compound & case & theory & remark & SAM formation energy per molecule vs the unfunctionalized surface and gas-phase precursor (negative if exothermic) [eV] \\
\hline
clean rutile TiO₂(110) & ordered monolayer of the phosphonic acid C11H26NO3P (R-PO(OH)2 → RPO3H* + H*, R = 11-aminoundecyl, H* on a surface anion), molecular coverage 3.49 nm⁻², 2 per periodic cell & r2SCAN+rVV10 on rev-vdW-DF2 geometries & not checked against measurements; sensitive to the slab's thickness; protons moved, so the layer isn't quite the equation's product & -3.58 \\